RPBE ΔSCF on r2SCAN+rVV10 geometries predicts that a surface Mo atom (bonded to 10 Mo, and to Se of the adsorbate; 0.1 Å above the adsorbate-free surface's top heavy atom; one of 2 alike) beside intact adsorbed H2Se on clean (110) surface of molybdenum (areal coverage of 0.89 per square nanometer) (remark: its lab check passed, but had no case like this; at best metastable, as a reacted form is lower) has a core-level Mo 3d5/2 binding energy (from the Fermi level, calibrated to one measured line) of 227.70 eV and a core-level Mo 3d5/2 binding-energy shift (relative to the substrate's own line) of -0.20 eV.